compound; space group; case; method; result
orthorhombic Cs8NaYZr3As8; P222; -; an independent-particle absorption spectrum (r2SCAN, shifted to HSE06's gap); "photon energy at which the absorption coefficient reaches 1 μm⁻¹ 1.26 eV; IPA birefringence Δn(0) in the static limit 0.561; polarization anisotropy of the absorption onset 0.64 eV; zero-frequency IPA refractive index n(0) 2.54; high-frequency dielectric constant ε∞ in the independent-particle approximation 6.43; photovoltaic efficiency limit for an absorber thickness of 100 nm 24.2 %"
triclinic CsGe2Br5; P1; -; r2SCAN+rVV10; atomic volume 34 A^3/atom
Hf2Nb; P-3m1; -; r2SCAN; E_f 0.1 eV per atom
tetragonal Nb3B2; P4/mbm; -; linear response in r2SCAN; λe-ph 0.21
cubic Na4Li8Sn3Bi; Pm-3m; -; r2SCAN; "plasma energy (minimum over polarisation directions) 3.86 eV; principal plasma energy ratio ħω_p,mid/ħω_p,max 1; solar absorptance of a flat surface 51 %; visible light transmittance of a film 10 nm thick 85 %; plasmonic FOM (−Re ε/Im ε) at 633 nm 0.00; reflectivity R(λ = 633 nm) 6 %"
orthorhombic ordered Ge0.75Si0.25; Pmc2_1; -; HSE06; net magnetization 0.0 μB per atom
KCu2VTe4; Ama2; temperature: 600, bands: hse06, carriers: holes, doping: 19; r2SCAN's bands fitted to HSE06's (with spin-orbit coupling); electronic band gap used (HSE06 hybrid functional, spin-orbit effects included) 1.02 eV
tetragonal AgCl2; I4_1/amd; -; r2SCAN; polarization contrast in reflectance at 633 nm 15 points